| Compound | System | Functional | Remark | Result |
|---|---|---|---|---|
| gas-phase reaction Al(CH3CH(CH3)O)(CH3)2 + cyclo[OSiH2OSiH2] → Al(OSiH2OSiH2CH3)(CH3CH(CH3)O)(CH3) | second reactant: a molecular model of a siloxane ring of two Si; surface modeled: silica | r2SCAN-D4//ωB97X-D3(BJ) | not checked against measurements; the new group bends back onto the metal, which a surface may not allow | molar reaction enthalpy Δ_rH at T = 298 K -201.2 kJ/mol |
| gas-phase reaction BH2I → BH2 + I | - | r2SCAN-D4//PBE0-D3(BJ) | not checked against measurements | enthalpy change for the reaction at 298 K 351.0 kJ/mol |
| gas-phase reaction SiMe3(OEt) + NH3 → SiMe2(NH2)(OEt) + CH4 | - | r2SCAN-D4//PBE0-D3(BJ) | - | ΔH(298 K) of reaction -67.5 kJ/mol |
| gas-phase reaction CH3CH2CH2CH2CH3 → CH3CH2CH2CH2 + CH3 | - | r2SCAN-D4//PBE0-D3(BJ) | not checked against measurements | enthalpy change for the reaction at 298 K 336.3 kJ/mol |
| gas-phase reaction Zn(tBu)2 → ZnH(tBu) + Me2C=CH2 | - | ωB97M(2)//PBE0-D3(BJ) | not checked against measurements | ΔH(298 K) of reaction 75.1 kJ/mol |
| gas-phase reaction Ru(C2H5)Cp(CO)2 → RuCp(CO)2 + C2H5 | - | CCSD(T)//PBE0-D3(BJ) | not checked against measurements | enthalpy change for the reaction at 298 K 232.6 kJ/mol |
| addition channel of the gas-phase MoO2Cl2 + HI reaction leading to MoO(OH)Cl2I | - | PBE0-D3(BJ)//ωB97X-D3(BJ) | not checked against measurements | molar reaction enthalpy Δ_rH at T = 298 K -5.6 kJ/mol |
| the gas-phase reaction Pt(acac)2 + H2O → Pt(OH)(acac) + Hacac | acac: acetylacetonato | CCSD(T)//PBE0-D3(BJ) | not checked against measurements | ΔH(298 K) of reaction 213.7 kJ/mol |
| gas-phase reaction Te(NEtMe)2 + H2O → Te(NEtMe)(OH) + HNEtMe | - | CCSD(T)//PBE0-D3(BJ) | not checked against measurements | ΔH(298 K) of reaction 9.9 kJ/mol |
| gas-phase reaction Al(CH3CH(CH2)CH3)2Br → Al(CH3CH(CH2)CH3)2 + Br | - | PBE0-D3(BJ) | not checked against measurements | enthalpy change for the reaction at 298 K 436.3 kJ/mol; reaction entropy at 298 K and 1 bar 131 J/(mol K) |
| gas-phase reaction Rh(allyl)(cod) + NH3 → Rh(NH2)(cod) + propene | cod: 1,5-cyclooctadiene | PBE0-D3(BJ) | not checked against measurements | ΔH(298 K) of reaction 109.1 kJ/mol; reaction entropy at 298 K and 1 bar 41 J/(mol K) |
| the gas-phase reaction Nb(CH3O)5 → Nb(CH3O)4 + CH3O | - | PBE0-D3(BJ) | not checked against measurements | enthalpy change for the reaction at 298 K 354.7 kJ/mol; reaction entropy at 298 K and 1 bar 189 J/(mol K) |
| gas-phase reaction MoH2Cp2 + Si(OH)2(OSiH3)2 → MoH(OSi(OH)(OSiH3)2)Cp2 + H2 | second reactant: a molecular model of a geminal silanol; surface modeled: silica | PBE0-D3(BJ)//ωB97X-D3(BJ) | not checked against measurements | molar reaction enthalpy Δ_rH at T = 298 K -5.7 kJ/mol |
| ligand-exchange pathway from MoO2Cl2 + SiH2I2 to MoO2ClI + SiH2ClI in the gas phase | - | r2SCAN-D4//ωB97X-D3(BJ) | not checked against measurements | molar reaction enthalpy Δ_rH at T = 298 K -13.0 kJ/mol |
| gas-phase reaction Y(MeCp)3 + HF → Y(MeCp)2F + MeCpH | - | CCSD(T)//PBE0-D3(BJ) | not checked against measurements | ΔH(298 K) of reaction -39.4 kJ/mol |
| H + NbBr5 → HBr + NbBr4 (abstraction, gas phase) | - | PBE0-D3(BJ)//ωB97X-D3(BJ) | the same calculation in ωB97M-V missed its lab check on transition metals' reaction enthalpies | molar reaction enthalpy Δ_rH at T = 298 K -147.5 kJ/mol |